Simulation summary

Compound	Symmetry	Case	Functional	Remark	Result	experiment
NbRuP	Pnma	(010) surface, 7.4 Å thick	DFT (r2SCAN)	-	mean distance to the closest neighbouring atom 2.417 Å; slab thickness between the outermost nuclei 5.719 Å; shortest interatomic contact 2.275 Å	-
TaV2N	C2/m	(010) surface, 8.7 Å thick	DFT (r2SCAN)	-	mean distance to the closest neighbouring atom 2.009 Å; slab thickness between the outermost nuclei 6.751 Å; shortest interatomic contact 1.943 Å	-
Hg3S2Se	Cc	(010) surface, 19.0 Å thick	vdW-DF2	doubtful: it includes the strain energy of another functional's geometry	surface energy σ 0.33 J/m2	-
La2Pt3Sn	P6_3/mmc	point defect Sb_Sn, site fraction 1/6	r²SCAN+SOC	doubtful: it includes the strain energy of another functional's geometry	substitution energy E_sub -0.66 eV	-
Au2ZnAl2	Pmmn	(010) surface, 6.5 Å film	DFT (r2SCAN)	doubtful	work function 4.51 eV	-
YZr5N6	C2/m	(010) surface, 4.9 Å film	r²SCAN+SOC	doubtful: it includes the strain energy of another functional's geometry	surface energy σ 3.17 J/m2	-
BaCuBi	I4_1md	(110) surface, 8.3 Å thick	DFT (LDA)	-	calculated direct gap E_g,dir 0.464 eV	-
BaGdO3	R-3c	point defect Vac_Gd×, 30-site supercell	DFT-PBEsol	-	density of states within about 0.4 eV of the Fermi energy 0.591 states/eV per atom; spin polarization around the Fermi energy 87.82 %; net spin magnetic moment per cell 26 μ_B; maximum local spin moment 6.562 μ_B	-
monoclinic As2Se3	P21/c	Te substituting for Se (site 1 of 3), 1 in 24	r²SCAN+SOC	doubtful: it includes the strain energy of another functional's geometry	substitution energy E_sub 0.40 eV	-
RuAuZn2	P4/mmm	neutral Zn-on-Au antisite, 32-atom cell	hybrid DFT (HSE06)	-	density of states within about 0.4 eV of the Fermi energy 0.256 states/eV per atom	-
Pd4AuIn3	P4/mmm	point defect Vac_In× (site 3 of 3), 32-atom simulation cell, with respect to the elemental phases	hybrid DFT (HSE06)	doubtful: it includes the strain energy of another functional's geometry	ΔE_f 1.50 eV	-
Hf4CoAg	P4/mmm	-	hybrid DFT (HSE06)	-	density of states within about 0.2 eV of the Fermi energy 0.389 states/eV per atom; spin polarization around the Fermi energy -32.27 %; maximum local spin moment 1.641 μ_B	-
Y5PtZn4	P4/mmm	(101) surface, 3.5 Å thick	hybrid DFT (HSE06)	-	calculated bandgap 0.00 eV	-
LaCuAs	Cmcm	-	DFT (r2SCAN)	-	length of lattice vector a 4.150 Å; b lattice parameter 7.193 Å; lattice parameter c 8.626 Å; theoretical density 7.154 g/cc; mean distance to the closest neighbouring atom 2.672 Å; average distance between As and its 3 nearest neighbours 2.397 Å	-
LiSnBr3	P-1	Se substituting for Br (next to 1 Li), 1 in 18	hybrid DFT (HSE06)	-	calculated largest E_g near the Fermi energy 1.711 eV; calculated energy gap between occupied and unoccupied states 0.973 eV; net spin magnetic moment per cell 1 μ_B; maximum local spin moment 0.250 μ_B	-
Pb3Sn2S2Se3	R3m	-	DFT (r2SCAN)	-	length of lattice vector a 4.263 Å; lattice parameter c 52.50 Å	-
Mn2AuC	R-3m	(11-20) surface, 4.3 Å thick	HSE03	doubtful	work function 4.08 eV	-
La6Ir2PtNi	R3	-	MS-B86bl	-	density of states within about 0.4 eV of the Fermi energy 0.750 states/eV per atom	-
CrIr5	Cmmm	-	r²SCAN+SOC	-	density of states within about 0.2 eV of the Fermi energy 0.705 states/eV per atom; maximum local spin moment 2.209 μ_B; maximum on-site orbital magnetic moment (absolute value) 0.074 μ_B	-
Nb2Pd	Fmmm	-	HISS+SOC	-	calculated bandgap 0.00 eV	-
NaAlPO4F	C2/c	point defect As_P, site fraction 1/4	DFT-PBEsol	-	substitution energy E_sub 3.90 eV	-
CaCuSn	P4/nmm	(100) surface, 6.7 Å thick	r²SCAN+D3(BJ)-ATM	-	work function 3.60 eV	-
MnCo3Ga2	P-3m1	point defect Vac_Ga× (site 3 of 3), 36-site supercell	DFT-PBEsol	-	density of states within about 0.4 eV of the Fermi energy 0.809 states/eV per atom; spin polarization around the Fermi energy 32.81 %; net spin magnetic moment per cell 24.68 μ_B; maximum local spin moment 2.792 μ_B	-
Nb3AsP2	Fdd2	(010) surface, 7.1 Å thick	DFT (r2SCAN)	-	conduction band minimum below the vacuum level 4.02 eV	-
Ti2VGe6	C222	(001) surface, 6.7 Å thick	PET-OMat-S (machine-learned potential)	-	surface energy σ 1.24 J/m2	-
M-type GdTaO4	C2/c	Ru substituting for Ta, 1 in 4	hybrid DFT (HSE06)	-	substitution energy E_sub 8.04 eV	-
Mg2Cd4SeTe5	Pmm2	point defect Vac_Cd× (site 3 of 4), 24-site supercell	optPBE-vdW	doubtful: the moment doesn't fit the electron count, so bands are partly filled on this k-mesh	net spin magnetic moment per cell 0.609 μ_B; maximum local spin moment 0.100 μ_B	-
BaZn2Sb2	I4/mmm	S substituting for Sb, 1 in 10	BEEF-vdW	doubtful: it includes the strain energy of another functional's geometry	substitution energy E_sub -0.87 eV	-
zinc-blende HgSe	F-43m	Bi substituting for Hg, 1 in 16	hybrid DFT (HSE06)	doubtful: it includes the strain energy of another functional's geometry	substitution energy E_sub 1.03 eV	-
YScPd	P-62m	(10-10) surface, 18.3 Å thick	LDA (VWN)	-	density of states within about 0.2 eV of the Fermi energy 1.274 states/eV per atom	-
Y4ScAlO9	P2_1/c	-	DFT (r2SCAN)	doubtful	hole eff. mass (directional harmonic avg.) 3.794 m_e	-
zinc-blende ZnSe	-	-	hybrid DFT (HSE06)	-	calculated largest E_g near the Fermi energy 2.421 eV; calculated energy gap between occupied and unoccupied states 2.421 eV	band gap = 2.7 eV (bulk)